First-principles data

Q: What does ωB97X-D3(BJ) give for IrCl(CO)2 + H2 → IrH2Cl(CO)2 (gas phase, oxidative addition)?
A: The r(H···H) in the product, broken bond is 1.74 Å, the residual Mayer bond order of the cleaved H-H bond in the product is 0.08, the new Ir–H bond length in the product is 1.56 Å, the Mayer bond order between the newly bonded Ir and H atoms in the product is 0.86 and the Hirshfeld (stockholder) charge of iridium in the product is 0.06 e.

Q: What does scalar-relativistic r2SCAN give for a free pair of neutral barium and iridium atoms (for the lowest state found, signed by the polarity of the iridium end)?
A: The dipole moment function μ(R) at R = 0.9 Å is 0.90 D, the dipole moment function μ(R) at R = 1 Å is -0.93 D, the dipole moment function μ(R) at R = 1.1 Å is -2.63 D, the dipole moment function μ(R) at R = 1.2 Å is -3.75 D, the dipole moment function μ(R) at R = 1.3 Å is -4.35 D and the dipole moment function μ(R) at R = 1.4 Å is -4.70 D.

Task: estimate the ωB97M-V//ωB97X-D3(BJ) result for gaseous SiEt(OMe) (name: ethyl(methoxo)silicon) (remark: not checked against measurements).
Answer: vertical ionization energy 8.19 eV, IE_ad 7.76 eV, AEA 0.08 eV and vertical detachment energy (VDE) of the anion 0.24 eV

Task: estimate the LC-ωPBE-D3(BJ)/SMD//B3LYP-D4 with no outer waters result for the aqueous conversion of [Ce(H2PO4)(OH)(H2O)6]²⁺ (dodecahedral, singlet, ligand bound by 1 phosphoryl O, protonated at phosphoryl O ×2) to [Ce(H2PO4)(OH)(H2O)7]²⁺ (tricapped trigonal prismatic, singlet, ligand bound by 1 phosphoryl O, protonated at phosphoryl O ×2) (balanced by liquid water; ligand, in any protonation state: phosphate) (remark: not checked against measurements).
Answer: standard Gibbs energy change at 25 °C 19.1 kJ/mol

Q: What does B3LYP-D4/C-PCM give for the second intermediate in the aqueous cleavage of the Si-O bond of Si(OH)3-OAl(OH)2(H2O) (a cluster model of a silicate of Al) by acid hydrolysis with H3O⁺ (3 further explicit waters, etchant at 1 mol/L, associative path; at this point: adduct)?
A: The interatomic distance r(Si-O) for the bond to the departing group is 1.943 Å.

Q: What does CCSD(T)//ωB97X-D3(BJ) give for the gas-phase ion-pair formation e⁻ + SnHMe → SnH⁺ + CH3⁻ + e⁻ (remark: not checked against measurements)?
A: The reaction threshold energy from thermochemistry at 0 K is 9.55 eV.

Q: What does DFT (LDA) give for monoclinic (P21/c) Hf0.5Zr0.5O2 with Y on 12.5% of the cation sites and Ta on 12.5% of the cation sites (stress-free, one quasi-random Hf12Zr12Y4Ta4O64 cell) (remark: not checked against measurements)?
A: The direction-averaged optical permittivity is 5.17.

Q: What does B2GP-PLYP-D3(BJ)//ωB97X-D3(BJ) give for the gas-phase dissociative electron attachment e⁻ + MeSH → SMe + H⁻ (parent molecule: methanethiol) (remark: not checked against measurements)?
A: The reaction threshold energy from thermochemistry at 0 K is 3.04 eV.

Q: What does DFT (LDA) give for rutile TiO2 with 1 Al for Ti and 1 F for O in 8 formula units (lowest arrangement found, (101) film clamped to the lattice of SnO2, space group P1, the ideal rutile cell's axes, single domain at 0 K and fixed strain) (remark: the same calculation in r2SCAN+rVV10 missed its lab check; for one orientation of the dopants; the cell is polar, so this may be a frozen ferroelectric's response; undoped rutile TiO2 comes out much too soft)?
A: The minimum principal static relative permittivity is 48.5, the middle eigenvalue of ε_static is 62.3 and the largest principal component of the total (electronic + ionic) static dielectric tensor is 105.

Task: estimate the PW6B95-D3(BJ)//ωB97X-D3(BJ) result for the product complex of the gas-phase reaction Zr(N(CH3)2)4 + Si(NH2)4 → Zr(NHSi(NH2)3)(N(CH3)2)3 + HN(CH3)2 (singlet; second reactant: a molecular model of an amino group; surface modeled: silicon nitride) (remark: not checked against measurements).
Answer: relative enthalpy ΔH at 298 K (isolated reactants taken as zero) -101.2 kJ/mol

Q: What does r2SCAN+rVV10 give for the reaction [C4H9S]* + AlCl3 → Cl* + [C4H9S]AlCl2* at a full inhibitor layer of butanethiol (bound by BuSH → C4H9S* + ½ H2; 5.7 per nm²), less one molecule per cell, on clean Ru(0001) (lateral cell area: 1.57 nm²) (remark: an unconfirmed saddle)?
A: The TS bond length of the reacting Al–S pair is 2.36 Å, the TS bond length of the reacting Al–Cl pair is 2.96 Å and the TS bond length of the reacting Cl–Ru pair is 2.60 Å.

Task: estimate the r2SCAN on r2SCAN+rVV10 geometries result for a surface Mo atom (bonded to 10 Mo, and to 2 N and Mo of the adsorbate; 0.2 Å above the adsorbate-free surface's top heavy atom) beside reacted Mo(NtBu)2(NMe2)2 (split into C10H24MoN3 (on Mo) and C2H6N (on Mo)) on clean Mo(110) (adsorption density 0.65 nm⁻²) (remark: other products may be lower).
Answer: initial-state Bader charge of Mo (no core hole) 0.32 e and Mo Bader charge (core-hole state, incl. hole charge) -0.12 e